At the r2SCAN+rVV10 level, B2 USb shows a wavelength of the reflectance dip of 460 nm and a reflectance at the dip minimum of 42 %.
At the r2SCAN+U level, MnZnBi2O6 (R3) shows a me* (DOS) of 1.4 m_e, an effective density of states at the conduction band edge at 300 K of 4.2e+19 per cm³, an energy separation to the next conduction band of the same spin of 0.72 eV, a hole effective mass mh* of 3.0 m_e, a valence-band density-of-states effective mass of 4.2 m_e and a hole effective density of states (Nv) at 300 K of 2.2e+20 per cm³.